DFT results

- perovskite modification of KNbO₃, Amm2 phase, (001) film biaxially strained by +1%, pseudocubic setting with a ≤ b: LDA (remark: not checked against measurements) mean Nb polar displacement ⟨u_a⟩ 0.116 Å, polar displacement parallel to b averaged over niobium sites 0.116 Å, average c-axis polar displacement of niobium atoms 0.000 Å